Relaxed structures from a DFT study of Rh(acac)(cod) adsorbed on Rh(211) precovered with 1.1 acac per nm²

They can include metastable forms and reference structures, such as a clean host or a free molecule. Learned potentials proposed many of the starting structures, and made any amorphous part.

A slab (C23H33O6Rh121), relaxed in rev-vdW-DF2 with the first 60 atoms held:
183
Lattice="13.4753 0 0 -2.6951 13.2031 0 0 0 27.5" pbc="T T F"
Rh 6.738 0 6
Rh -0.27 1.32 6
Rh 6.199 2.641 6
Rh -0.808 3.961 6
Rh 5.66 5.281 6
Rh -1.347 6.601 6
Rh 5.121 7.922 6
Rh -1.887 9.242 6
Rh 4.582 10.562 6
Rh -2.426 11.883 6
Rh 2.156 0.44 6.778
Rh 8.624 1.76 6.778
Rh 1.617 3.081 6.778
Rh 8.085 4.401 6.778
Rh 1.078 5.721 6.778
Rh 7.546 7.042 6.778
Rh 0.539 8.362 6.778
Rh 7.007 9.682 6.778
Rh 0 11.002 6.778
Rh 6.468 12.323 6.778
Rh 11.05 0.88 7.556
Rh 4.043 2.2 7.556
Rh 10.511 3.521 7.556
Rh 3.504 4.841 7.556
Rh 9.972 6.161 7.556
Rh 2.965 7.482 7.556
Rh 9.433 8.802 7.556
Rh 2.426 10.122 7.556
Rh 8.894 11.443 7.556
Rh 1.887 12.763 7.556
Rh 0 0 8.334
Rh 6.468 1.32 8.334
Rh -0.539 2.641 8.334
Rh 5.929 3.961 8.334
Rh -1.078 5.281 8.334
Rh 5.39 6.601 8.334
Rh -1.617 7.922 8.334
Rh 4.851 9.242 8.334
Rh -2.156 10.562 8.334
Rh 4.312 11.883 8.334
Rh 8.894 0.44 9.112
Rh 1.887 1.76 9.112
Rh 8.355 3.081 9.112
Rh 1.347 4.401 9.112
Rh 7.816 5.721 9.112
Rh 0.808 7.042 9.112
Rh 7.277 8.362 9.112
Rh 0.27 9.682 9.112
Rh 6.738 11.002 9.112
Rh -0.269 12.323 9.112
Rh 4.312 0.88 9.89
Rh 10.78 2.2 9.89
Rh 3.773 3.521 9.89
Rh 10.241 4.841 9.89
Rh 3.234 6.161 9.89
Rh 9.702 7.482 9.89
Rh 2.695 8.802 9.89
Rh 9.163 10.122 9.89
Rh 2.156 11.443 9.89
Rh 8.624 12.763 9.89
Rh 5.649 5.281 10.648
Rh 11.025 11.881 10.645
Rh 6.721 0.006 10.654
Rh 13.186 1.321 10.652
Rh 6.183 2.643 10.655
Rh 12.644 3.962 10.656
Rh 12.116 6.597 10.651
Rh 5.107 7.923 10.652
Rh 11.567 9.232 10.651
Rh 4.56 10.563 10.656
Rh 2.133 0.44 11.385
Rh 8.598 1.784 11.44
Rh 1.588 3.086 11.396
Rh 8.06 4.408 11.435
Rh 1.048 5.725 11.417
Rh 7.534 7.028 11.422
Rh 0.52 8.344 11.416
Rh 6.988 9.67 11.392
Rh -0.033 10.991 11.397
Rh 6.441 12.324 11.391
Rh 11.057 0.879 12.208
Rh 4.043 2.222 12.188
Rh 10.522 3.516 12.239
Rh 3.5 4.853 12.189
Rh 9.975 6.147 12.187
Rh 2.96 7.493 12.183
Rh 9.438 8.796 12.236
Rh 2.429 10.107 12.201
Rh 8.892 11.443 12.183
Rh 1.884 12.761 12.177
Rh 0.01 0.007 13.013
Rh 6.457 1.336 13.043
Rh -0.518 2.65 13.015
Rh 5.909 3.965 12.999
Rh 12.373 5.278 13.046
Rh 5.406 6.622 13.003
Rh -1.606 7.926 13.003
Rh 4.834 9.249 13.03
Rh 11.312 10.571 13.013
Rh 4.306 11.881 13.041
Rh 8.836 0.42 13.675
Rh 1.879 1.75 13.679
Rh 8.354 3.054 13.742
Rh 1.342 4.418 13.716
Rh 7.258 8.394 13.684
Rh 0.244 9.714 13.682
Rh 6.69 10.987 13.675
Rh -0.287 12.33 13.692
Rh 0.767 7.031 13.75
Rh 7.747 5.751 13.856
Rh 4.259 0.871 14.416
Rh 3.291 6.158 14.384
Rh 2.09 11.47 14.412
Rh 8.551 12.717 14.444
Rh 10.806 2.146 14.472
Rh 3.686 3.491 14.468
Rh 10.283 4.741 14.505
Rh 9.731 7.558 14.464
Rh 2.648 8.813 14.522
Rh 9.108 10.141 14.475
O 8.575 3.866 15.746
H 1.302 2.377 15.782
H -0.453 3.957 15.837
H 6.005 3.318 15.878
C 7.598 4.779 15.872
O 0.481 6.862 15.929
C 7.875 6.179 16.024
O 10.335 6.227 16.046
H -1.337 8.688 16.135
H -1.992 12.6 16.097
H 5.487 4.987 16.308
H 5.379 8.354 16.328
O 9.568 10.763 16.346
C 6.293 4.246 16.403
Rh 1.951 4.957 16.428
O 3.407 6.576 16.387
H 7.015 6.768 16.356
C 9.158 6.808 16.352
C 0.698 8.048 16.397
C 9.419 12.089 16.38
O 11.057 1.796 16.548
C 3.274 7.93 16.457
C 8.066 12.596 16.539
C 2.006 8.601 16.604
H 13.155 0.745 16.708
C 10.319 0.753 16.723
C 1.209 2.944 16.726
H 7.308 11.829 16.731
C 0.149 3.874 16.755
C -0.508 8.827 16.846
C 10.643 12.869 16.76
H 8.23 0.176 16.893
H 8.552 1.947 16.986
C 4.524 8.598 16.978
H 4.415 9.691 16.994
H -0.301 9.898 16.97
H 2.031 9.577 17.097
C 8.921 0.951 17.257
H 6.429 4.002 17.474
C 9.186 7.774 17.508
H 8.312 8.439 17.479
H 10.088 8.395 17.483
H 2.125 1.228 17.618
H -1.063 5.331 17.69
H -0.835 8.412 17.818
H -2.553 12.593 17.794
C 1.815 2.238 17.928
H 3.934 2.646 17.948
C -0.526 4.416 17.988
H 4.743 8.237 18
H 3.881 5.012 18.22
H 12.174 3.698 18.32
C 2.923 4.481 18.263
H 8.965 0.875 18.359
C 3.032 2.993 18.479
C 1.782 5.273 18.55
H 9.166 7.206 18.456
H 1.042 2.101 18.701
H 1.956 6.347 18.689
C 0.476 4.741 19.114
H 3.193 2.765 19.551
H 0.668 3.854 19.736
H 0.037 5.496 19.784

A slab (C23H33O6Rh121), relaxed in rev-vdW-DF2 with the first 60 atoms held:
183
Lattice="13.4753 0 0 -2.6951 13.2031 0 0 0 27.5" pbc="T T F"
Rh 6.738 0 6
Rh -0.27 1.32 6
Rh 6.199 2.641 6
Rh -0.808 3.961 6
Rh 5.66 5.281 6
Rh -1.347 6.601 6
Rh 5.121 7.922 6
Rh -1.887 9.242 6
Rh 4.582 10.562 6
Rh -2.426 11.883 6
Rh 2.156 0.44 6.778
Rh 8.624 1.76 6.778
Rh 1.617 3.081 6.778
Rh 8.085 4.401 6.778
Rh 1.078 5.721 6.778
Rh 7.546 7.042 6.778
Rh 0.539 8.362 6.778
Rh 7.007 9.682 6.778
Rh 0 11.002 6.778
Rh 6.468 12.323 6.778
Rh 11.05 0.88 7.556
Rh 4.043 2.2 7.556
Rh 10.511 3.521 7.556
Rh 3.504 4.841 7.556
Rh 9.972 6.161 7.556
Rh 2.965 7.482 7.556
Rh 9.433 8.802 7.556
Rh 2.426 10.122 7.556
Rh 8.894 11.443 7.556
Rh 1.887 12.763 7.556
Rh 0 0 8.334
Rh 6.468 1.32 8.334
Rh -0.539 2.641 8.334
Rh 5.929 3.961 8.334
Rh -1.078 5.281 8.334
Rh 5.39 6.601 8.334
Rh -1.617 7.922 8.334
Rh 4.851 9.242 8.334
Rh -2.156 10.562 8.334
Rh 4.312 11.883 8.334
Rh 8.894 0.44 9.112
Rh 1.887 1.76 9.112
Rh 8.355 3.081 9.112
Rh 1.347 4.401 9.112
Rh 7.816 5.721 9.112
Rh 0.808 7.042 9.112
Rh 7.277 8.362 9.112
Rh 0.27 9.682 9.112
Rh 6.738 11.002 9.112
Rh -0.269 12.323 9.112
Rh 4.312 0.88 9.89
Rh 10.78 2.2 9.89
Rh 3.773 3.521 9.89
Rh 10.241 4.841 9.89
Rh 3.234 6.161 9.89
Rh 9.702 7.482 9.89
Rh 2.695 8.802 9.89
Rh 9.163 10.122 9.89
Rh 2.156 11.443 9.89
Rh 8.624 12.763 9.89
Rh 6.182 2.637 10.646
Rh 12.65 3.956 10.642
Rh 12.105 6.605 10.646
Rh 13.184 1.31 10.653
Rh 5.637 5.281 10.657
Rh 5.103 7.924 10.654
Rh 11.564 9.245 10.662
Rh 4.566 10.561 10.655
Rh 11.03 11.877 10.653
Rh 4.026 13.191 10.652
Rh 2.131 0.429 11.406
Rh 8.606 1.748 11.391
Rh 1.587 3.066 11.41
Rh 8.062 4.398 11.382
Rh 1.053 5.717 11.388
Rh 7.517 7.044 11.394
Rh 0.511 8.367 11.393
Rh 6.983 9.684 11.429
Rh -0.029 11.007 11.409
Rh 6.452 12.305 11.429
Rh 11.055 0.884 12.226
Rh 4.041 2.206 12.175
Rh 10.511 3.517 12.168
Rh 3.506 4.827 12.198
Rh 9.965 6.165 12.194
Rh 2.963 7.486 12.177
Rh 9.439 8.786 12.247
Rh 2.424 10.148 12.196
Rh 8.885 11.431 12.219
Rh 1.885 12.769 12.228
Rh 6.489 1.321 12.998
Rh 12.929 2.644 13.02
Rh 5.92 3.955 13.029
Rh -1.075 5.292 12.993
Rh 5.375 6.598 13.041
Rh -1.61 7.928 13.023
Rh 4.837 9.253 13.031
Rh -2.15 10.571 13.043
Rh 4.322 11.889 13.028
Rh -2.677 13.196 13.022
Rh 8.893 0.47 13.688
Rh 1.854 1.75 13.694
Rh 8.315 3.072 13.668
Rh 1.305 4.434 13.68
Rh 7.766 5.699 13.673
Rh 0.783 7.048 13.691
Rh 7.241 8.331 13.679
Rh 0.256 9.677 13.698
Rh -0.269 12.336 13.735
Rh 6.702 11.002 13.839
Rh 4.373 0.928 14.432
Rh 10.204 4.809 14.405
Rh 3.156 6.181 14.408
Rh 2.639 8.77 14.408
Rh 8.674 12.782 14.447
Rh 10.749 2.231 14.474
Rh 3.671 3.53 14.493
Rh 9.662 7.405 14.482
Rh 9.158 10.093 14.466
Rh 2.125 11.448 14.487
C 6.338 11.075 16.006
H 5.26 10.941 16.146
H 6.295 3.831 16.217
H -0.477 9.823 16.246
H 2.932 11.091 16.169
H 12.026 5.076 16.337
C 10.939 5.207 16.342
H 5.399 8.581 16.34
C 7.13 9.893 16.316
H 7.65 0.261 16.358
O 1.826 1.145 16.413
O 4.778 1.602 16.357
H -0.303 2.488 16.422
O 10.742 2.823 16.424
C 4.391 2.888 16.448
H -1.023 7.49 16.407
O 8.407 9.912 16.39
C 6.829 12.388 16.409
O 8.066 12.695 16.431
C 10.145 4.014 16.505
H 0.495 4.097 16.52
C 10.486 6.592 16.492
O 9.234 6.948 16.492
C 1.848 2.418 16.559
C 3.006 3.27 16.564
H 6.992 7.755 16.573
Rh 0.697 12.995 16.628
H 8.195 3.196 16.78
C 6.402 8.657 16.784
H 1.676 9.184 16.757
C 0.524 3.054 16.869
C 5.463 3.823 16.934
H 2.816 4.277 16.945
H 11.107 8.598 16.855
C 2.058 11.299 16.882
H -1.635 11.799 16.864
C 8.544 0.164 16.997
H 5.087 4.851 17.035
C 11.508 7.584 16.967
H 9.032 1.136 17.119
H 8.287 4.969 17.072
C 8.807 4.011 17.185
C -0.176 10.188 17.247
C 1.346 10.049 17.367
C -0.678 11.606 17.37
H 3.159 13.05 17.434
C 2.347 12.389 17.75
H 5.846 3.475 17.91
H 6.292 8.737 17.883
H 0.382 3.048 17.965
H 11.722 7.396 18.036
H -0.68 9.544 17.988
H 5.519 12.991 17.982
H 8.967 3.812 18.261
H 1.657 9.828 18.403
C -0.328 12.474 18.445
H 1.672 0.086 18.667
C 2.056 12.443 19.235
H 4.936 0.277 19.559
C 0.606 12.062 19.57
H 0.516 10.98 19.753
H 2.783 11.813 19.787
H 0.301 12.557 20.503

A slab (C23H33O6Rh121), relaxed in rev-vdW-DF2 with the first 60 atoms held:
183
Lattice="13.4753 0 0 -2.6951 13.2031 0 0 0 27.5" pbc="T T F"
Rh 6.738 0 6
Rh -0.27 1.32 6
Rh 6.199 2.641 6
Rh -0.808 3.961 6
Rh 5.66 5.281 6
Rh -1.347 6.601 6
Rh 5.121 7.922 6
Rh -1.887 9.242 6
Rh 4.582 10.562 6
Rh -2.426 11.883 6
Rh 2.156 0.44 6.778
Rh 8.624 1.76 6.778
Rh 1.617 3.081 6.778
Rh 8.085 4.401 6.778
Rh 1.078 5.721 6.778
Rh 7.546 7.042 6.778
Rh 0.539 8.362 6.778
Rh 7.007 9.682 6.778
Rh 0 11.002 6.778
Rh 6.468 12.323 6.778
Rh 11.05 0.88 7.556
Rh 4.043 2.2 7.556
Rh 10.511 3.521 7.556
Rh 3.504 4.841 7.556
Rh 9.972 6.161 7.556
Rh 2.965 7.482 7.556
Rh 9.433 8.802 7.556
Rh 2.426 10.122 7.556
Rh 8.894 11.443 7.556
Rh 1.887 12.763 7.556
Rh 0 0 8.334
Rh 6.468 1.32 8.334
Rh -0.539 2.641 8.334
Rh 5.929 3.961 8.334
Rh -1.078 5.281 8.334
Rh 5.39 6.601 8.334
Rh -1.617 7.922 8.334
Rh 4.851 9.242 8.334
Rh -2.156 10.562 8.334
Rh 4.312 11.883 8.334
Rh 8.894 0.44 9.112
Rh 1.887 1.76 9.112
Rh 8.355 3.081 9.112
Rh 1.347 4.401 9.112
Rh 7.816 5.721 9.112
Rh 0.808 7.042 9.112
Rh 7.277 8.362 9.112
Rh 0.27 9.682 9.112
Rh 6.738 11.002 9.112
Rh -0.269 12.323 9.112
Rh 4.312 0.88 9.89
Rh 10.78 2.2 9.89
Rh 3.773 3.521 9.89
Rh 10.241 4.841 9.89
Rh 3.234 6.161 9.89
Rh 9.702 7.482 9.89
Rh 2.695 8.802 9.89
Rh 9.163 10.122 9.89
Rh 2.156 11.443 9.89
Rh 8.624 12.763 9.89
Rh 5.646 5.274 10.646
Rh 5.105 7.924 10.643
Rh 11.571 9.232 10.644
Rh 11.03 11.883 10.643
Rh 6.72 0.002 10.653
Rh 13.183 1.323 10.662
Rh 6.186 2.644 10.652
Rh 12.654 3.958 10.654
Rh 12.102 6.593 10.658
Rh 4.564 10.572 10.661
Rh 2.132 0.441 11.388
Rh 8.598 1.766 11.437
Rh 1.591 3.084 11.397
Rh 8.066 4.384 11.433
Rh 1.053 5.721 11.414
Rh 7.529 7.031 11.392
Rh 0.505 8.338 11.434
Rh 6.985 9.687 11.388
Rh -0.023 10.99 11.393
Rh 6.438 12.352 11.442
Rh 4.042 2.222 12.187
Rh 10.516 3.508 12.191
Rh 3.502 4.846 12.185
Rh 9.97 6.16 12.242
Rh 2.959 7.497 12.177
Rh 9.434 8.8 12.172
Rh 2.43 10.107 12.204
Rh 8.887 11.452 12.19
Rh 1.889 12.757 12.177
Rh 11.061 0.879 12.25
Rh 0.019 0.005 13.012
Rh 6.44 1.327 12.989
Rh 5.918 3.977 13.047
Rh -1.061 5.274 13.013
Rh 5.396 6.614 12.984
Rh 11.845 7.924 13.03
Rh 4.85 9.244 13.031
Rh -2.147 10.572 12.991
Rh 4.309 11.888 13.049
Rh 12.917 2.645 13.059
Rh 1.873 1.753 13.681
Rh 1.344 4.408 13.725
Rh 7.793 5.762 13.688
Rh 7.237 8.357 13.676
Rh 0.243 9.707 13.692
Rh 6.706 10.975 13.684
Rh -0.286 12.326 13.689
Rh 8.879 0.41 13.752
Rh 8.275 3.115 13.849
Rh 0.779 7.026 13.761
Rh 4.247 0.864 14.417
Rh 3.292 6.157 14.37
Rh 9.137 10.102 14.408
Rh 2.088 11.462 14.415
Rh 10.79 2.109 14.506
Rh 3.711 3.493 14.461
Rh 10.261 4.921 14.465
Rh 9.646 7.515 14.496
Rh 2.649 8.805 14.517
Rh 8.671 12.7 14.484
O 9.097 1.233 15.743
H 1.385 2.355 15.803
H 6.579 0.617 15.922
C 8.115 2.132 15.875
C 8.367 3.539 16.014
O 0.562 6.762 16
O 10.821 3.586 16.059
H -0.318 3.964 16.109
H 5.987 2.288 16.221
H 5.416 8.327 16.245
H 11.115 10.422 16.157
H -1.822 12.792 16.214
H 7.498 4.124 16.331
C 9.645 4.18 16.341
C 10.037 10.585 16.26
C 6.814 1.582 16.398
O 3.5 6.569 16.358
C 3.332 7.916 16.431
O 9.815 8.206 16.415
C 9.651 11.992 16.438
Rh 2.127 4.91 16.465
C 0.762 7.93 16.503
C 9.233 9.408 16.507
O 8.414 12.388 16.537
H -1.344 8.369 16.556
C 2.051 8.551 16.612
H 13.105 0.779 16.73
C 1.408 2.887 16.771
C 10.752 12.944 16.832
C 4.581 8.61 16.902
H 4.476 9.704 16.874
C 0.373 3.827 16.95
H 7.347 8.563 17.023
C -0.425 8.631 17.096
H 2.065 9.522 17.115
H -0.286 9.721 17.125
H 7.38 10.365 17.105
C 7.946 9.443 17.284
H 8.795 5.83 17.439
H 10.572 5.788 17.439
H 2.424 1.147 17.485
H 6.917 1.415 17.486
C 9.669 5.166 17.48
H 4.255 2.534 17.718
C 2.14 2.138 17.871
H 4.823 8.29 17.931
H -2.45 12.755 17.887
H 4.248 4.894 18.005
C 3.295 4.372 18.15
H -0.697 5.259 18.079
H -0.545 8.277 18.138
C 3.407 2.878 18.329
C -0.149 4.323 18.276
H 9.655 4.617 18.439
H 8.188 9.383 18.361
C 2.201 5.161 18.598
H 1.453 1.958 18.713
H 12.58 3.608 18.673
H 2.397 6.228 18.759
C 0.975 4.599 19.292
H 3.656 2.631 19.379
H 1.238 3.684 19.845
H 0.618 5.319 20.044

A slab (C23H33O6Rh121), relaxed in rev-vdW-DF2 with the first 60 atoms held:
183
Lattice="13.4753 0 0 -2.6951 13.2031 0 0 0 27.5" pbc="T T F"
Rh 6.738 0 6
Rh -0.27 1.32 6
Rh 6.199 2.641 6
Rh -0.808 3.961 6
Rh 5.66 5.281 6
Rh -1.347 6.601 6
Rh 5.121 7.922 6
Rh -1.887 9.242 6
Rh 4.582 10.562 6
Rh -2.426 11.883 6
Rh 2.156 0.44 6.778
Rh 8.624 1.76 6.778
Rh 1.617 3.081 6.778
Rh 8.085 4.401 6.778
Rh 1.078 5.721 6.778
Rh 7.546 7.042 6.778
Rh 0.539 8.362 6.778
Rh 7.007 9.682 6.778
Rh 0 11.002 6.778
Rh 6.468 12.323 6.778
Rh 11.05 0.88 7.556
Rh 4.043 2.2 7.556
Rh 10.511 3.521 7.556
Rh 3.504 4.841 7.556
Rh 9.972 6.161 7.556
Rh 2.965 7.482 7.556
Rh 9.433 8.802 7.556
Rh 2.426 10.122 7.556
Rh 8.894 11.443 7.556
Rh 1.887 12.763 7.556
Rh 0 0 8.334
Rh 6.468 1.32 8.334
Rh -0.539 2.641 8.334
Rh 5.929 3.961 8.334
Rh -1.078 5.281 8.334
Rh 5.39 6.601 8.334
Rh -1.617 7.922 8.334
Rh 4.851 9.242 8.334
Rh -2.156 10.562 8.334
Rh 4.312 11.883 8.334
Rh 8.894 0.44 9.112
Rh 1.887 1.76 9.112
Rh 8.355 3.081 9.112
Rh 1.347 4.401 9.112
Rh 7.816 5.721 9.112
Rh 0.808 7.042 9.112
Rh 7.277 8.362 9.112
Rh 0.27 9.682 9.112
Rh 6.738 11.002 9.112
Rh -0.269 12.323 9.112
Rh 4.312 0.88 9.89
Rh 10.78 2.2 9.89
Rh 3.773 3.521 9.89
Rh 10.241 4.841 9.89
Rh 3.234 6.161 9.89
Rh 9.702 7.482 9.89
Rh 2.695 8.802 9.89
Rh 9.163 10.122 9.89
Rh 2.156 11.443 9.89
Rh 8.624 12.763 9.89
Rh 6.18 2.643 10.646
Rh 12.649 3.955 10.641
Rh 12.104 6.603 10.644
Rh 4.024 13.197 10.642
Rh 13.18 1.31 10.658
Rh 5.637 5.282 10.66
Rh 5.103 7.923 10.652
Rh 11.564 9.244 10.658
Rh 4.566 10.558 10.652
Rh 11.027 11.879 10.657
Rh 2.127 0.429 11.407
Rh 8.602 1.752 11.391
Rh 1.588 3.07 11.403
Rh 8.064 4.405 11.388
Rh 1.054 5.714 11.389
Rh 7.518 7.05 11.403
Rh 0.511 8.364 11.394
Rh 6.982 9.691 11.445
Rh -0.019 11.008 11.399
Rh 6.453 12.308 11.416
Rh 11.051 0.896 12.22
Rh 4.039 2.203 12.174
Rh 10.513 3.517 12.173
Rh 3.511 4.824 12.208
Rh 9.965 6.17 12.199
Rh 2.962 7.48 12.179
Rh 2.427 10.14 12.191
Rh 8.895 11.419 12.226
Rh 1.889 12.773 12.215
Rh 9.431 8.796 12.263
Rh 6.486 1.329 12.996
Rh 12.931 2.641 13.023
Rh 5.926 3.961 13.035
Rh -1.071 5.291 12.988
Rh 5.38 6.599 13.043
Rh -1.607 7.929 13.014
Rh 4.843 9.244 13.029
Rh -2.119 10.576 13.016
Rh 4.309 11.897 12.996
Rh -2.69 13.198 13.037
Rh 8.893 0.479 13.672
Rh 1.853 1.748 13.685
Rh 8.319 3.079 13.672
Rh 1.307 4.426 13.685
Rh 7.776 5.714 13.686
Rh 0.784 7.045 13.69
Rh 7.25 8.346 13.707
Rh 0.267 9.678 13.697
Rh -0.254 12.332 13.724
Rh 6.684 11 13.798
Rh 4.377 0.915 14.433
Rh 10.222 4.808 14.412
Rh 3.154 6.169 14.412
Rh 2.651 8.761 14.406
Rh 10.753 2.218 14.478
Rh 3.664 3.505 14.502
Rh 9.684 7.418 14.491
Rh 9.193 10.112 14.506
Rh 2.137 11.444 14.481
Rh 8.563 12.74 14.473
O 6.035 11.481 15.781
H 3.313 11.145 16.007
O 4.874 1.603 16.328
H 6.259 3.908 16.293
H 12.127 5.004 16.282
C 11.047 5.178 16.323
H -0.818 7.364 16.266
H -0.225 2.051 16.435
O 10.813 2.81 16.431
H 0.044 9.616 16.36
O 9.983 10.389 16.397
C 6.837 12.303 16.376
H 8.086 0.69 16.526
C 4.402 2.854 16.46
H 0.42 3.719 16.516
C 10.224 4.007 16.506
C 10.656 6.578 16.475
O 9.417 6.971 16.529
C 8.249 12.041 16.481
O 2.014 0.891 16.621
C 1.915 2.164 16.631
C 2.99 3.127 16.556
C 8.706 10.623 16.559
H 11.402 8.571 16.743
H 2.275 9.123 16.697
Rh 0.983 12.867 16.692
H 8.261 3.219 16.804
C 2.493 11.269 16.794
C 0.534 2.694 16.897
H 2.712 4.121 16.918
C 11.746 7.537 16.863
C 5.407 3.843 16.984
H 6.828 9.621 16.988
C 8.917 0.259 17.107
H 4.971 4.846 17.09
H 8.383 4.994 17.081
H -1.215 11.474 17.128
H 8.842 12.747 17.082
C 8.889 4.029 17.197
H 3.51 13.093 17.236
H 9.656 1.04 17.322
H 8.307 8.632 17.262
C 7.869 9.633 17.334
C 0.392 9.981 17.344
C 1.926 9.967 17.336
C -0.204 11.355 17.541
C 2.778 12.384 17.633
H -1.474 7.363 17.926
H 0.357 2.7 17.988
H 5.782 3.502 17.966
H -0.003 9.277 18.099
H 5.813 13.08 18.061
H 9.052 3.837 18.274
H 2.346 9.766 18.336
H 7.87 9.947 18.396
C 0.184 12.243 18.587
H -0.544 13.005 18.882
C 2.63 12.418 19.138
H 5.451 0.266 19.449
C 1.257 11.913 19.61
H 3.458 11.854 19.612
H 1.279 10.828 19.794
H 1.005 12.381 20.573

A slab (C23H33O6Rh121), relaxed in rev-vdW-DF2 with the first 60 atoms held:
183
Lattice="13.4753 0 0 -2.6951 13.2031 0 0 0 27.5" pbc="T T F"
Rh 6.738 0 6
Rh -0.27 1.32 6
Rh 6.199 2.641 6
Rh -0.808 3.961 6
Rh 5.66 5.281 6
Rh -1.347 6.601 6
Rh 5.121 7.922 6
Rh -1.887 9.242 6
Rh 4.582 10.562 6
Rh -2.426 11.883 6
Rh 2.156 0.44 6.778
Rh 8.624 1.76 6.778
Rh 1.617 3.081 6.778
Rh 8.085 4.401 6.778
Rh 1.078 5.721 6.778
Rh 7.546 7.042 6.778
Rh 0.539 8.362 6.778
Rh 7.007 9.682 6.778
Rh 0 11.002 6.778
Rh 6.468 12.323 6.778
Rh 11.05 0.88 7.556
Rh 4.043 2.2 7.556
Rh 10.511 3.521 7.556
Rh 3.504 4.841 7.556
Rh 9.972 6.161 7.556
Rh 2.965 7.482 7.556
Rh 9.433 8.802 7.556
Rh 2.426 10.122 7.556
Rh 8.894 11.443 7.556
Rh 1.887 12.763 7.556
Rh 0 0 8.334
Rh 6.468 1.32 8.334
Rh -0.539 2.641 8.334
Rh 5.929 3.961 8.334
Rh -1.078 5.281 8.334
Rh 5.39 6.601 8.334
Rh -1.617 7.922 8.334
Rh 4.851 9.242 8.334
Rh -2.156 10.562 8.334
Rh 4.312 11.883 8.334
Rh 8.894 0.44 9.112
Rh 1.887 1.76 9.112
Rh 8.355 3.081 9.112
Rh 1.347 4.401 9.112
Rh 7.816 5.721 9.112
Rh 0.808 7.042 9.112
Rh 7.277 8.362 9.112
Rh 0.27 9.682 9.112
Rh 6.738 11.002 9.112
Rh -0.269 12.323 9.112
Rh 4.312 0.88 9.89
Rh 10.78 2.2 9.89
Rh 3.773 3.521 9.89
Rh 10.241 4.841 9.89
Rh 3.234 6.161 9.89
Rh 9.702 7.482 9.89
Rh 2.695 8.802 9.89
Rh 9.163 10.122 9.89
Rh 2.156 11.443 9.89
Rh 8.624 12.763 9.89
Rh 6.721 0.001 10.641
Rh 12.654 3.956 10.643
Rh 12.111 6.599 10.645
Rh 5.099 7.918 10.645
Rh 11.027 11.877 10.648
Rh 13.18 1.318 10.65
Rh 6.177 2.638 10.652
Rh 5.64 5.274 10.65
Rh 11.564 9.241 10.653
Rh 4.565 10.56 10.659
Rh 2.122 0.441 11.399
Rh 8.604 1.752 11.397
Rh 1.585 3.087 11.431
Rh 8.064 4.398 11.39
Rh 1.064 5.713 11.417
Rh 7.516 7.039 11.398
Rh 0.517 8.357 11.394
Rh 6.98 9.681 11.425
Rh -0.025 11.001 11.389
Rh 6.441 12.302 11.436
Rh 11.05 0.891 12.232
Rh 4.042 2.204 12.223
Rh 10.513 3.525 12.178
Rh 3.503 4.836 12.201
Rh 9.968 6.168 12.203
Rh 2.974 7.486 12.214
Rh 9.436 8.788 12.245
Rh 2.434 10.112 12.174
Rh 8.883 11.435 12.208
Rh 1.892 12.766 12.18
Rh 13.462 -0.001 13.008
Rh 6.482 1.331 13.012
Rh 12.926 2.644 13.02
Rh 5.944 3.967 13.037
Rh -1.064 5.287 12.976
Rh 5.391 6.594 13.015
Rh -1.597 7.933 13.005
Rh 4.867 9.229 13.05
Rh -2.152 10.568 13.031
Rh 4.318 11.896 13.043
Rh 8.891 0.47 13.698
Rh 1.861 1.725 13.685
Rh 8.329 3.087 13.681
Rh 7.798 5.713 13.687
Rh 0.802 7.067 13.683
Rh 7.272 8.317 13.689
Rh 0.247 9.706 13.684
Rh -0.309 12.317 13.684
Rh 1.327 4.419 13.767
Rh 6.72 11.012 13.789
Rh 4.273 0.874 14.431
Rh 10.261 4.828 14.438
Rh 3.222 6.183 14.449
Rh 2.629 8.823 14.434
Rh 2.106 11.5 14.442
Rh 10.727 2.218 14.498
Rh 3.725 3.495 14.497
Rh 9.733 7.443 14.484
Rh 9.147 10.1 14.486
Rh 8.632 12.779 14.452
Rh 4.322 10.502 15.515
H 4.541 13.063 15.835
O 0.873 4.227 15.862
O 6.494 10.736 16.008
H 4.99 0.499 16.176
H -0.366 6.874 16.153
H 6.069 8.133 16.188
C 2.491 12.558 16.234
H 12.204 4.736 16.296
H -1.374 8.35 16.332
H -2.092 12.221 16.256
O 10.635 2.762 16.44
C 11.162 5.072 16.354
H 5.931 5.168 16.391
O 3.356 5.835 16.431
C 7.371 9.851 16.4
C 3.949 12.356 16.444
C 1.582 3.382 16.491
C 3.03 3.416 16.547
C 10.184 4.017 16.512
C 3.859 4.613 16.491
C 10.988 6.506 16.471
H 0.671 10.146 16.526
O 8.741 12.582 16.46
O 9.844 7.111 16.582
H 2.48 8.588 16.57
C 8.754 10.165 16.624
C 9.397 11.454 16.561
H 8.122 3.49 16.729
C -1.231 7.317 16.676
H -0.099 2.067 16.784
H 7.728 7.753 16.784
C 6.908 8.479 16.814
C 2.718 9.646 16.847
H -2.125 10.572 16.95
H 5.666 3.497 16.966
C 5.279 4.524 17
C 10.853 11.552 16.952
H 3.483 2.569 17.071
H 8.478 5.217 17.093
H 9.343 9.351 17.056
H 0.546 12.37 17.143
C 8.846 4.187 17.176
C 1.473 10.423 17.232
C 0.856 2.316 17.268
C 1.561 11.967 17.284
H 1.472 1.414 17.387
C 3.971 9.789 17.5
H 4.55 8.87 17.604
H -0.999 7.327 17.757
H 5.609 12.367 17.769
H 6.555 8.537 17.86
C 4.52 12.237 17.855
H 5.311 4.891 18.043
H 10.915 11.991 17.964
H 8.952 3.927 18.245
H 1.154 10.051 18.227
H 0.633 2.706 18.277
H 1.892 12.297 18.287
C 4.228 10.876 18.526
H 4.15 13.072 18.482
H 5.085 10.587 19.153
H 3.361 10.947 19.206
